Calculated properties

r²SCAN gives a Zn atom (bonded to 4 O; 3.68 Å from the defect) at an O vacancy (charge +2; the missing O was bonded to 3 In and 1 Zn; nearest metals In at 2.2 Å, In at 2.3 Å, In at 2.6 Å, Zn at 2.7 Å and Ga at 3.1 Å) in a-InGaZnO4 cooled at a rate of 3 × 10¹² K/s (remark: such values missed their lab check; a learned potential made the glass) a quadrupole coupling C_Q of ⁶⁷Zn of 17.4 MHz and a field-gradient asymmetry η of 0.89.